| formula | symmetry | method | remark | enthalpy of mixing ΔH_mix from the R-3m end members AgCu3O2 and KCu3O2 [meV atom⁻¹] |
|---|---|---|---|---|
| rhombohedral KAgCu6O4 | R-3m | PW91 | doubtful: it includes the strain energy of another functional's geometry | 23.53 |